amorphous In-Zn oxide (In:Zn = 5:1), Zn atom (bonded to 4 O at 1.93 to 2.08 Å), defect-free, quenched sample 7
functional: HSE06 on r2SCAN geometries
remark: such values missed their lab check; a learned potential made the glass
electric quadrupole interaction constant C_Q(⁶⁷Zn): -21.1 MHz

reduced-density amorphous InGaZnO$_{4}$ (ρ = 5.24 g cm⁻³), Zn atom (bonded to 4 O; 3.49 Å from the defect) at an O vacancy with one H 2.3 Å away (charge +1; as H on metal; the missing O was bonded to 1 In, 1 Ga and 1 Zn; the metals nearest to the vacant site are In at 2.1 Å, Zn at 2.4 Å, Ga at 3.3 Å, In at 3.5 Å and Zn at 3.7 Å)
functional: LAK on r2SCAN geometries
remark: such values missed their lab check; a learned potential made the glass; includes a lasting rearrangement of the glass
electric quadrupole interaction constant C_Q(⁶⁷Zn): 24.2 MHz

amorphous Ga-Zn-O with Ga:Zn = 1:5, Zn atom (bonded to 4 O at 1.93 to 2.00 Å), quenched structure 3, no defects
functional: DFT (r2SCAN)
remark: such values missed their lab check; a learned potential made the glass
electric quadrupole interaction constant C_Q(⁶⁷Zn): 24.8 MHz
EFG asymmetry parameter η: 0.16

amorphous In-Ga-Zn-O (In:Ga:Zn = 1:1:4), Zn atom (bonded to 4 O; 3.11 Å from the defect) at an O vacancy holding one H (charge +1; as H on metal; the missing O was bonded to 2 In and 2 Zn; nearest metals In at 1.9 Å, Zn at 2.0 Å, Zn at 2.2 Å, In at 3.0 Å and Ga at 3.0 Å)
functional: DFT (r2SCAN)
remark: such values missed their lab check; a learned potential made the glass
electric quadrupole interaction constant C_Q(⁶⁷Zn): 16.1 MHz
EFG asymmetry parameter η: 0.73

amorphous Ga-Zn oxide (Ga:Zn = 2:1), Zn atom (bonded to 4 O; 3.67 Å from the defect) at an O vacancy holding one H (charge -1; as H on metal; the missing O was bonded to 3 Ga; nearest metals Ga at 1.2 Å, Ga at 1.8 Å, Ga at 2.8 Å, Ga at 2.9 Å and Zn at 3.5 Å)
functional: HSE06 on r2SCAN geometries
remark: such values missed their lab check; a learned potential made the glass; metals trap two of the electrons
electric quadrupole interaction constant C_Q(⁶⁷Zn): 32.4 MHz

amorphous Ga-Zn oxide (Ga:Zn = 1:2), Zn atom (bonded to 4 O at 1.86 to 2.12 Å), defect-free, quenched sample 6
functional: DFT (r2SCAN)
remark: such values missed their lab check; a learned potential made the glass
electric quadrupole interaction constant C_Q(⁶⁷Zn): -35.5 MHz
EFG asymmetry parameter η: 0.09

amorphous Ga-Zn-O with Ga:Zn = 1:1, Zn atom (bonded to 5 O at 2.02 to 2.18 Å), quenched structure 8, no defects
functional: HSE06 on r2SCAN geometries
remark: such values missed their lab check; a learned potential made the glass
electric quadrupole interaction constant C_Q(⁶⁷Zn): 15.0 MHz

amorphous Ga-Zn-O with Ga:Zn = 5:1, Zn atom (bonded to 4 O and 1 H; to 5 O without the defect; 2.20 Å from the defect) at an O vacancy with one H 2.9 Å away (charge -1; as H on metal; the missing O was bonded to 3 Ga; the metals nearest to the vacant site are Ga at 1.5 Å, Ga at 1.6 Å, Ga at 2.1 Å, Ga at 3.1 Å and Ga at 3.5 Å)
functional: LAK on r2SCAN geometries
remark: such values missed their lab check; a learned potential made the glass; metals trap two of the electrons
electric quadrupole interaction constant C_Q(⁶⁷Zn): -27.7 MHz